Compound	Method	Remark	Distance to the nearest Rh atom (at its lowest site) [Å]	Height above the clean surface's outermost atom (at its lowest site) [Å]	Bader charge (at its lowest site) [e]	Magnitude of its Hirshfeld spin moment (at its lowest site) [μB]	Energy in the hcp hollow less that in the fcc hollow [eV]
isolated Co atom adsorbed on Ru(0001) covered by two pseudomorphic Rh overlayers	PBEsol	the added element's arrangement is assumed	2.31	1.63	0.32	2.13	-0.154